Pt6PdAl (space group P4/mmm), Ni substituting for Pd, 1 in 4; LDA; N(E) within ~0.4 eV of EF: 1.001 states/eV per atom
MnCu3Te4 (space group P-43m); PBEsol; N(E) within ~0.4 eV of EF: 0.562 states/eV per atom; spin polarization near EF: 27.40 %; largest local magnetic moment (spin contribution): 2.880 μB; magnetocrystalline anisotropy per atom (positive favours an easy axis over an easy plane): 0.000 meV/atom; magnetocrystalline anisotropy energy per unit volume (positive values favor an easy axis): 0.000 MJ/m³; orbital magnetic moment of the most magnetic element: 0.088 μB
B2 IrAl (space group Pm-3m), As substituting for Ir, 1 in 16; r2SCAN; N(E) within ~0.4 eV of EF: 0.278 states/eV per atom
tetragonal CaNiCN (space group P4/nmm), oxygen atom occupying a nitrogen lattice site (O_N), 1 of 8 replaced; PBEsol; N(E) within ~0.4 eV of EF: 0.314 states/eV per atom
LaPdGa (space group P-6m2), In substituting for Ga, 1 in 12; PBEsol; N(E) within ~0.4 eV of EF: 0.747 states/eV per atom
orthorhombic FePtPd2Ni4 (space group Pmmm); r2SCAN; N(E) within ~0.4 eV of EF: 0.916 states/eV per atom; spin polarization near EF: -62.40 %; largest local magnetic moment (spin contribution): 3.249 μB
tetragonal AlW4 (space group I4/m); r2SCAN; N(E) within ~0.4 eV of EF: 0.446 states/eV per atom
ZrMoS2Te2 (space group P3m1), neutral Zr vacancy, 24-atom cell; r2SCAN; N(E) within ~0.4 eV of EF: 0.250 states/eV per atom